DFT results

Q: What does DFT-HSE06 give for K₂TlBr₃ (Immm)?
A: The E_f is -1.6 eV/atom.